DFT results

rhombohedral Sb (R-3m) by LDA -> computed electronic band gap 0.00 eV; vs experiment: Sb (amorphous): band gap = 0.1 eV
body-centered tetragonal Sn (I4/mmm, no. 139), initial space group I4/mmm by PBEsol (remark: doubtful) -> mean magnitude of the group velocity on the Fermi surface 15.43 10⁵ m/s